Crystal, System, Functional, Remark, Total electron ionization cross section at 50 eV [Å²], Total electron ionization cross section at 70 eV [Å²], Total electron ionization cross section at 100 eV [Å²], Total electron ionization cross section at 200 eV [Å²], Total electron ionization cross section at 500 eV [Å²], Total electron ionization cross section at 1000 eV [Å²]
gaseous SbMe2(NiPr2), name: (diisopropylamido)dimethylantimony, binary-encounter-Bethe (BEB) theory on Hartree-Fock orbitals with an ωB97M-V threshold, not checked against measurements, 27.4, 28.8, 27.7, 21.7, 12.6, 7.57
gaseous B(vinyl)2, name: divinylboron, binary-encounter-Bethe (BEB) theory on G0W0 levels//ωB97X-D3(BJ), not checked against measurements, 12.6, 13.1, 12.5, 9.64, 5.55, 3.34
gaseous Ir(allyl)(CO)2, name: (allyl)dicarbonyliridium, binary-encounter-Bethe (BEB) theory on G0W0 levels//ωB97X-D3(BJ), not checked against measurements, 20.0, 21.2, 20.8, 16.9, 10.1, 6.17
gaseous Mo(vtms)(CO)5, name: pentacarbonyl(vinyltrimethylsilane)molybdenum, binary-encounter-Bethe (BEB) theory on G0W0 levels//ωB97X-D3(BJ), not checked against measurements, 36.8, 39.4, 38.7, 31.4, 18.7, 11.4
gaseous ScCp2, name: bis(cyclopentadienyl)scandium, binary-encounter-Bethe (BEB) theory on G0W0 levels//ωB97X-D3(BJ), not checked against measurements, 28.3, 29.4, 28.3, 22.1, 12.8, 7.76
gaseous HfMe(NMe2), name: (dimethylamido)(methyl)hafnium, binary-encounter-Bethe (BEB) theory on G0W0 levels//ωB97X-D3(BJ), not checked against measurements; the spin-orbit correction may lower a closed shell slightly too much, 18.2, 18.5, 17.5, 13.5, 7.72, 4.64
gaseous PbH, name: lead monohydride, binary-encounter-Bethe (BEB) theory on G0W0 levels//ωB97X-D3(BJ), "not checked against measurements; too low, as an outer core shell is left out", 5.97, 5.54, 4.83, 3.29, 1.73, 0.998
gaseous GaMeEt, name: ethyl(methyl)gallium, binary-encounter-Bethe (BEB) theory on G0W0 levels//ωB97X-D3(BJ), not checked against measurements, 12.6, 13.1, 12.7, 10.1, 6.06, 3.76
gaseous SnF, name: tin monofluoride, binary-encounter-Bethe (BEB) theory on G0W0 levels//ωB97X-D3(BJ), not checked against measurements, 5.34, 5.46, 5.21, 4.10, 2.43, 1.48
gaseous GaEtCl, name: chloro(ethyl)gallium, binary-encounter-Bethe (BEB) theory on G0W0 levels//ωB97X-D3(BJ), not checked against measurements, 12.4, 12.9, 12.4, 9.84, 5.93, 3.68
gaseous InMe(AsH3), name: (arsine)(methyl)indium, binary-encounter-Bethe (BEB) theory on G0W0 levels//ωB97X-D3(BJ), not checked against measurements, 13.9, 14.1, 13.3, 10.2, 5.94, 3.61